| Compound | System | Theory | Remark | Calculated band gap Eg (counting any defect levels) [eV] |
|---|---|---|---|---|
| Ga-doped antipolar orthorhombic Pbca ZrO2 with 6.25% Ga on the cation sites and 1.56% charge-compensating O vacancies on the O sites | clamped to the polar phase's (111) plane at +1% biaxial strain, in its own lowest orientation, one quasi-random Zr30Ga2O63 cell | LDA | not checked against measurements | 3.6 |
| P21/c-phase ZrO2 with 6.25% of the cation sites taken by Al and 3.12% of the anion sites taken by H | stress-free, one quasi-random Zr30Al2O62H2 cell | HSE | not checked against measurements | 5.0 |